First-principles data

According to HSE06 hybrid DFT, Si<sub>Ga</sub> (site 3 of 8) in monoclinic ordered GaAs<sub>0.75</sub>Sb<sub>0.25</sub> [Cm, #8] (substitution level 1/24) has a calculated gap between the highest occupied and lowest unoccupied levels of 0.000 eV. According to GGA-PBEsol, N substituting for Ge (next to 1 Ge, 1 Si and 2 Sn) in Si3Ge2Sn [Cm] (1 in 12) has a calculated gap between the highest occupied and lowest unoccupied levels of 0.000 eV. According to mBEEF, Ru<sub>Zn</sub> in ilmenite-type ZnTiO<sub>3</sub> [R-3, #148] (substitution level 1/8) has a calculated gap between the highest occupied and lowest unoccupied levels of 1.351 eV. According to PBE0, Gd<sub>Hf</sub> in cotunnite HfO<sub>2</sub> (6.25% Gd substitution) has a calculated gap between the highest occupied and lowest unoccupied levels of 0.000 eV. According to HSE06 hybrid DFT, Pb substituting for In (site 2 of 5) in In5AlAs4Sb2 [P3m1] (1 in 15) has a calculated gap between the highest occupied and lowest unoccupied levels of 0.000 eV. According to GGA-PBEsol, C<sub>N</sub> (site 2 of 2) in triclinic Al<sub>3</sub>NPAs [P1, #1] (substitution level 1/4) has a calculated gap between the highest occupied and lowest unoccupied levels of 0.000 eV. At the DD-RSH-CAM level, Se<sub>I</sub> (site 3 of 3) in triclinic CuInBrI<sub>3</sub> [P1, #1] (substitution level 1/15) shows a calculated gap between the highest occupied and lowest unoccupied levels of 3.901 eV, a M<sub>tot</sub> per cell of 1 μB and a highest spin moment of any atom of 0.803 μB. According to HSE06 hybrid DFT, Al<sub>In</sub> (site 4 of 6) in rhombohedral In<sub>6</sub>GaAs<sub>2</sub>Sb<sub>5</sub> [R3m, #160] (4.17% Al substitution) has a calculated gap between the highest occupied and lowest unoccupied levels of 0.000 eV. According to HSE06 hybrid DFT, triclinic Ru<sub>7</sub>SSi<sub>8</sub> [P1, #1] (middle impurity pair) has a calculated gap between the highest occupied and lowest unoccupied levels of 0.000 eV. According to HSE06 hybrid DFT, Rh<sub>Si</sub> in HP3-SiS<sub>2</sub> (substitution level 1/8) (remark: doubtful: the run may have ended in a false, metastable or unconverged electronic or spin state) has a calculated gap between the highest occupied and lowest unoccupied levels of 0.000 eV. According to PBE0, Na substituting for Li in K2Li2RhO4 [C2/m] (25% Na) has a calculated gap between the highest occupied and lowest unoccupied levels of 2.435 eV, a M<sub>tot</sub> per cell of 2 μB and a highest spin moment of any atom of 0.611 μB. At the DFT-LDA level, neutral P<sub>Al</sub> (next to 4 P) in triclinic In<sub>4</sub>Al<sub>3</sub>P<sub>4</sub>As<sub>3</sub> [P1, #1] (28-atom simulation cell) shows a calculated gap between the highest occupied and lowest unoccupied levels of 0.000 eV. At the DD-r²SCANH level, Se<sub>Be</sub> in wurtzite BeO [P6<sub>3</sub>mc, #186] (substitution level 1/36) shows a calculated gap between the highest occupied and lowest unoccupied levels of 5.028 eV. According to DSH, a neutral Li interstitial in CaFeGaO4 [Cmcm] (28-atom cell) has a calculated gap between the highest occupied and lowest unoccupied levels of 2.968 eV, a M<sub>tot</sub> per cell of 1 μB and a highest spin moment of any atom of 4.224 μB. At the r²SCAN-L level, trigonal ordered Sn<sub>0.25</sub>Ge<sub>0.125</sub>Si<sub>0.625</sub> [P3m1, #156] shows a calculated gap between the highest occupied and lowest unoccupied levels of 0.000 eV. According to HLE16, Bi<sub>Zr</sub> in trigonal Ba<sub>3</sub>Zr<sub>2</sub>PbO<sub>9</sub> [P-3m1, #164] (substitution level 1/6) has a calculated gap between the highest occupied and lowest unoccupied levels of 0.000 eV. At the r²SCAN+SOC level, K replacing Rb in Mo3RbS3 [P6_3/m] (1 out of 4) shows a calculated gap between the highest occupied and lowest unoccupied levels of 0.000 eV. According to GGA-PBEsol, neutral v<sub>Se</sub> in tetragonal ordered PbSe<sub>0.5</sub>Te<sub>0.5</sub> [I4<sub>1</sub>/amd, #141] (32-atom simulation cell) has a calculated gap between the highest occupied and lowest unoccupied levels of 0.000 eV. At the HLE16 level, vanadium on the silicon site in davemaoite (CaSiO<sub>3</sub>) [Pm-3m, #221] (substitution level 1/8) shows a calculated gap between the highest occupied and lowest unoccupied levels of 0.000 eV. At the BLYP level, W<sub>Cd</sub> in tetragonal CdAs<sub>2</sub> [I4<sub>1</sub>22, #98] (substitution level 1/8) (remark: doubtful: the moment doesn't fit the electron count, so bands are partly filled on this k-mesh) shows a calculated gap between the highest occupied and lowest unoccupied levels of 0.000 eV. According to r²SCAN+D3(BJ), Zn<sub>Au</sub> in cubic Zr<sub>3</sub>Au<sub>2</sub>Al [Fd-3m, #227] (substitution level 1/8) has a calculated gap between the highest occupied and lowest unoccupied levels of 0.000 eV. According to DD-RSH-CAM, Na<sub>Se</sub> (site 2 of 2) in epsilon-InSe (substitution level 1/16) has a calculated gap between the highest occupied and lowest unoccupied levels of 0.000 eV. According to HSE06 hybrid DFT, Rh<sub>Zr</sub> in cubic La<sub>2</sub>Zr<sub>2</sub>O<sub>7</sub> [Fd-3m, #227] (substitution level 1/8) has a calculated gap between the highest occupied and lowest unoccupied levels of 1.904 eV, a M<sub>tot</sub> per cell of 1 μB and a highest spin moment of any atom of 0.686 μB. At the BLYP level, trigonal In<sub>4</sub>GaAlSb<sub>6</sub> [P3m1, #156] shows a calculated gap between the highest occupied and lowest unoccupied levels of 0.000 eV.